DFT results

Task: estimate the rev-vdW-DF2//r2SCAN+rVV10 result for the reaction 1/2 I2(g) → I(surface) on I/RuAl(110) with 8.0 I atoms nm⁻² adsorbed on the originally clean surface (1.00 nm² slab cell) (remark: r2SCAN+rVV10 missed its lab check; r2SCAN+rVV10's magnetism here may be an artefact).
Answer: average reaction energy from zero to this coverage -1.66 eV and mean differential reaction energy over the coverage step from 4.0 per nm² to this coverage -1.16 eV

Q: What does rev-vdW-DF2//r2SCAN+rVV10 give for the reaction HBr(g) → Br(surface) + 1/2 H2(g) on Br-covered Al(111) at a coverage of 10.9 Br atoms/nm², starting from the clean surface (0.83 nm² slab cell) (remark: r2SCAN+rVV10 missed its lab check; a rebuilt layer, which a real surface needn't reach)?
A: The average reaction energy from zero to this coverage is -1.34 eV.

Q: What does RPBE//r2SCAN+rVV10 give for the reaction Br(g) → Br(surface) on initially bare Si0.5Ge0.5(100), with buckled dimers (p(2×2)), after adsorbing 4.9 Br per nm² (1.23 nm² slab cell) (remark: r2SCAN+rVV10 missed its lab check on metals; one random arrangement of the alloy)?
A: The average reaction energy from zero to this coverage is -2.80 eV.

Q: What does r2SCAN+rVV10 give for the reaction HBr(g) → Br(surface) + 1/2 H2(g) on initially clean Ge(100)-p(2×2) with buckled dimers after adsorption of 3.1 Br atoms per nm² (1.28 nm² slab cell) (remark: this method missed its lab check on metals)?
A: The average reaction energy from zero to this coverage is -1.49 eV.

Q: What does r2SCAN+rVV10 give for the reaction Cl(g) → Cl(surface) on Cl/NiAl(110) with 8.7 Cl atoms nm⁻² adsorbed on the originally clean surface (0.92 nm² slab cell) (remark: this method missed its lab check)?
A: The average reaction energy from zero to this coverage is -3.53 eV.

Task: estimate the RPBE//r2SCAN+rVV10 result for the reaction H(g) → H(surface) on H-covered Cu(110) at a coverage of 22.3 H atoms/nm², starting from the clean surface (0.72 nm² slab cell) (remark: r2SCAN+rVV10 missed its lab check).
Answer: average reaction energy from zero to this coverage -2.14 eV

Q: What does r2SCAN+rVV10 give for the reaction O(g) → O(surface) on O-covered W(110) at a coverage of 21.2 O atoms/nm², starting from the clean surface (0.85 nm² slab cell) (remark: this method missed its lab check; a rebuilt layer, which a real surface needn't reach; this coverage is unstable against its neighbours, or a lower structure was missed)?
A: The average reaction energy from zero to this coverage is -6.48 eV.

Q: What does rev-vdW-DF2//r2SCAN+rVV10 give for the reaction 1/2 F2(g) → F(surface) on F-covered Ir(111) at a coverage of 5.2 F atoms/nm², starting from the clean surface (0.76 nm² slab cell) (remark: r2SCAN+rVV10 missed its lab check)?
A: The average reaction energy from zero to this coverage is -2.43 eV and the mean differential reaction energy over the coverage step from 3.9 per nm² to this coverage is -2.40 eV.

Task: estimate the HSE06//r2SCAN+rVV10 result for the reaction OH(surface) + 1/2 Cl2(g) → Cl(surface) + 1/2 O2(g) + 1/2 H2(g) on reconstructed hydroxylated (0001) surface of hexagonal La2O3 with 2.5 of its OH groups per nm² replaced by chlorine (1.20 nm² slab cell) (remark: not checked against measurements).
Answer: average reaction energy from zero to this coverage 0.56 eV

Q: What does RPBE//r2SCAN+rVV10 give for the reaction 1/2 N2(g) → N(surface) on N-covered Mo(110) at a coverage of 3.6 N atoms/nm², starting from the clean surface (0.84 nm² slab cell) (remark: r2SCAN+rVV10 missed its lab check)?
A: The average reaction energy from zero to this coverage is -1.48 eV and the mean differential reaction energy over the coverage step from 1.2 per nm² to this coverage is -1.57 eV.

Q: What does r2SCAN+rVV10 give for the reaction H(g) → H(surface) on initially bare Ni(110), after adsorbing 5.9 H per nm² (0.68 nm² cell) (remark: this method missed its lab check; its electronic state is in doubt)?
A: The average reaction energy from zero to this coverage is -2.85 eV.

Q: What does rev-vdW-DF2//r2SCAN+rVV10 give for the reaction HCl(g) → Cl(surface) + 1/2 H2(g) on Cl/β-Si3N4(10-10) (1.5 adatoms per nm² on the initially bare surface) (1.32 nm² slab cell) (remark: not checked against measurements; a rebuilt layer, which a real surface needn't reach)?
A: The average reaction energy from zero to this coverage is -2.27 eV.

Task: estimate the r2SCAN+rVV10 result for the reaction H(surface) + 1/2 Br2(g) → Br(surface) + 1/2 H2(g) on H-terminated Si(110) surface, one H atop each top Si atom, after Br substitution of 4.8 H nm⁻² (1.25 nm² slab cell) (remark: this method missed its lab check on metals).
Answer: average reaction energy from zero to this coverage -1.37 eV

Task: estimate the RPBE//r2SCAN+rVV10 result for the reaction HBr(g) → Br(surface) + 1/2 H2(g) on initially bare Pt(111), after adsorbing 11.2 Br per nm² (0.80 nm² cell) (remark: r2SCAN+rVV10 missed its lab check; a rebuilt layer, which a real surface needn't reach; r2SCAN+rVV10's magnetism here may be an artefact).
Answer: average reaction energy from zero to this coverage -0.06 eV

Task: estimate the rev-vdW-DF2//r2SCAN+rVV10 result for the reaction 1/2 F2(g) → F(surface) on F/InP(110) with 1.4 F atoms nm⁻² adsorbed on the originally clean surface (1.47 nm² slab cell) (remark: r2SCAN+rVV10 missed its lab check on metals).
Answer: average reaction energy from zero to this coverage -2.99 eV

Q: What does RPBE//r2SCAN+rVV10 give for the reaction O(surface) + F2(g) → 2 F(surface) + 1/2 O2(g) on bare m-HfO2(001) in a rearranged geometry after 1:2 exchange of oxygen for fluorine at 8.5 O sites/nm² (1.05 nm² slab cell) (remark: not checked against measurements; a rebuilt layer, which a real surface needn't reach)?
A: The average reaction energy from zero to this coverage is -4.52 eV.

Q: What does rev-vdW-DF2//r2SCAN+rVV10 give for the reaction NH2(surface) + 1/2 F2(g) → F(surface) + 1/2 N2(g) + H2(g) on AlN(10-10), with one NH2 on each top Al and one H on each top N, after replacing 1.1 NH2 per nm² by F (0.93 nm² slab cell) (remark: not checked against measurements)?
A: The average reaction energy from zero to this coverage is -3.24 eV.

Q: What does r2SCAN+rVV10 give for the reaction O(surface) + F2(g) → 2 F(surface) + 1/2 O2(g) on initially bare wurtzite ZnO(10-10) with 8.9 × 10¹⁴ O cm⁻² each replaced by 2 F (1.34 nm² slab cell) (remark: not checked against measurements)?
A: The average reaction energy from zero to this coverage is -4.73 eV.

Q: What does RPBE//r2SCAN+rVV10 give for the reaction OH(surface) + HF(g) → F(surface) + H2O(g) on hydroxylated anatase TiO2(001), with 4.7 terminal OH per nm², after replacing 3.1 OH per nm² by F (1.28 nm² slab cell) (remark: not checked against measurements; a rebuilt layer, which a real surface needn't reach)?
A: The average reaction energy from zero to this coverage is -0.51 eV and the mean differential reaction energy over the coverage step from 1.6 per nm² to this coverage is -0.46 eV.

Task: estimate the (RPA+rSE)@PBEsol//r2SCAN+rVV10 result for the reaction HF(g) → HF(surface, split or whole) on restructured surface of fluorine-containing amorphous SiO2 following uptake of 5.5 HF per nm² (1.45 nm² slab cell) (remark: not checked against measurements; a rebuilt layer, which a real surface needn't reach; one patch of a glass that a learned potential made).
Answer: average reaction energy from zero to this coverage -0.74 eV

Task: estimate the RPBE//r2SCAN+rVV10 result for the reaction HCl(g) → Cl(surface) + 1/2 H2(g) on initially bare NiSi(010) surface (Pnma, shortest axis b) at an adsorbed Cl coverage of 3.5 nm⁻² (1.13 nm² slab cell) (remark: not checked against measurements; the starting surface has a lower form).
Answer: average reaction energy from zero to this coverage -1.02 eV

Task: estimate the rev-vdW-DF2//r2SCAN+rVV10 result for the reaction 1/2 Br2(g) → Br(surface) on Br/TiN(100) with 1.4 Br atoms nm⁻² adsorbed on the originally clean surface (0.71 nm² slab cell) (remark: not checked against measurements).
Answer: average reaction energy from zero to this coverage -2.20 eV

Q: What does r2SCAN+rVV10 give for the reaction H(g) → H(surface) on initially bare Pd(111), after adsorbing 3.8 H per nm² (0.79 nm² cell) (remark: this method missed its lab check; its electronic state is in doubt; r2SCAN+rVV10's magnetism here may be an artefact)?
A: The average reaction energy from zero to this coverage is -2.97 eV.

Task: estimate the r2SCAN+rVV10 result for the reaction F(g) → F(surface) on (2×2)-O/Ru(0001) (1/4 ML O, hcp) with an additional 23.8 F nm⁻² adsorbed (1.01 nm² slab cell) (remark: this method missed its lab check; a rebuilt layer, which a real surface needn't reach).
Answer: average reaction energy from zero to this coverage -3.46 eV

Q: What does rev-vdW-DF2//r2SCAN+rVV10 give for the reaction O(surface) + Br2(g) → 2 Br(surface) + 1/2 O2(g) on initially bare (100) surface of MgO after replacing 5.7 O per nm² with 2 Br each (1.41 nm² slab cell) (remark: not checked against measurements; a rebuilt layer, which a real surface needn't reach)?
A: The average reaction energy from zero to this coverage is 0.85 eV.

Task: estimate the HSE06//r2SCAN+rVV10 result for the reaction OH(surface) + 1/2 Cl2(g) → Cl(surface) + 1/2 O2(g) + 1/2 H2(g) on 4H-SiC(0001) surface with one OH on every topmost Si atom, after substitution of Cl for 1.0 OH per nm² (0.98 nm² slab cell) (remark: r2SCAN+rVV10 missed its lab check on metals; on the hexagonally stacked one of this polytype's two terraces; the starting surface has a lower form).
Answer: average reaction energy from zero to this coverage 2.07 eV

Q: What does HSE06//r2SCAN+rVV10 give for the reaction HF(g) → HF(surface, split or whole) on initially bare amorphous Al2O3, after adsorbing 9.9 HF per nm² (1.11 nm² cell) (remark: not checked against measurements; a rebuilt layer, which a real surface needn't reach; one patch of a glass that a learned potential made; the slab may be too thin)?
A: The average reaction energy from zero to this coverage is -1.37 eV and the mean differential reaction energy over the coverage step from 7.2 per nm² to this coverage is -1.14 eV.

Task: estimate the r2SCAN+rVV10 result for the reaction 1/2 Cl2(g) → Cl(surface) on Cl-covered Ag(100) at a coverage of 0.8 Cl atoms/nm², starting from the clean surface (1.33 nm² slab cell) (remark: this method missed its lab check).
Answer: average reaction energy from zero to this coverage -2.17 eV

Q: What does RPBE//r2SCAN+rVV10 give for the reaction O(surface) + Br2(g) → 2 Br(surface) + 1/2 O2(g) on pristine monoclinic ZrO2(-111) slab after swapping 0.8 O atoms per nm² for 2 Br atoms each (1.33 nm² slab cell) (remark: not checked against measurements)?
A: The average reaction energy from zero to this coverage is 0.04 eV.

Task: estimate the r2SCAN+rVV10 result for the reaction O(surface) + 1/2 S2(g) → S(surface) + 1/2 O2(g) on rearranged form of bare β-Ga2O3(010), after replacing 10.2 O per nm² by S (1.37 nm² slab cell) (remark: not checked against measurements; a rebuilt layer, which a real surface needn't reach).
Answer: average reaction energy from zero to this coverage 1.12 eV

Q: What does rev-vdW-DF2//r2SCAN+rVV10 give for the reaction O(surface) + H2S(g) → S(surface) + H2O(g) on initially bare bixbyite In2O3(111), after replacing 10.1 O per nm² by S (1.78 nm² slab cell) (remark: not checked against measurements; a rebuilt layer, which a real surface needn't reach)?
A: The average reaction energy from zero to this coverage is -0.62 eV and the mean differential reaction energy over the coverage step from 6.8 per nm² to this coverage is -0.23 eV.

Task: estimate the rev-vdW-DF2//r2SCAN+rVV10 result for the reaction HCl(g) → Cl(surface) + 1/2 H2(g) on rearranged form of bare C54-TiSi2(001), after adsorbing 7.7 Cl per nm² (1.57 nm² slab cell) (remark: not checked against measurements; a rebuilt layer, which a real surface needn't reach).
Answer: average reaction energy from zero to this coverage -1.48 eV